Simulation summary

clean (100)-oriented TiN surface, methanesulfonic acid adsorbed, 1.16 nm² cell, gas at 10 Pa | transition-state theory on optB88-vdW//r2SCAN+rVV10 (remark: not checked against measurements) | log10(equilibrium coverage) of the molecularly adsorbed species at 250 °C, as a fraction of sites and with reactions neglected -4.7